DFT results

A substitutional Be impurity at the As site in TaAs (space group #109) (1 in 18) was studied in r2SCAN+rVV10+SOC (remark: doubtful: it includes the strain energy of another functional's geometry), where its energy of substitution equals 3.1 eV.